1. Re(0001)/ZrC(001) interface: r2SCAN+rVV10 work of separation 3.46 J/m², work of adhesion (at most twice the metal's surface energy) 3.46 J/m², contact angle 85.4 degrees, spacing 2.17 Å
2. Cmcm Ta3N5(001) on I41/a BaMoO4(101), fit 2: r2SCAN+rVV10 work of separation 1.19 J/m², shortest distance across 2.03 Å, interface dipole 1.56 eV
3. LaPd₃(110) (Pm3̄m)/TiSi(110) (Pnma) interface: r2SCAN+rVV10 work of separation 3.51 J/m², shortest distance across 2.27 Å, contact potential -0.169 eV
4. Fe(110) (Im3̄m)/FeCo(110) (Pm3̄m) interface: r2SCAN+rVV10 work of separation 6.00 J/m², shortest distance across 2.45 Å, contact potential 0.0506 eV
5. R-3m Sb(01-15) on Pnma SrCaSi(001): r2SCAN+rVV10 (remark: this method failed a lab check: work of separation) work of separation 0.957 J/m²
6. NaHoS₂(101̄4) (R3̄m)/BaSnO₃(100) (Pm3̄m) interface: r2SCAN+rVV10 work of separation 2.07 J/m², shortest distance across 2.43 Å, interface dipole 0.810 eV
7. VNi₃(001) (I4/mmm)/NaF(100) (Fm3̄m) interface: r2SCAN+rVV10 (remark: this method failed a lab check: work of separation) work of separation 0.476 J/m²
8. Mo(110) (Im3̄m)/BN(110) (F4̄3m) interface: r2SCAN+rVV10 (remark: this method failed a lab check: work of separation) work of separation 3.24 J/m²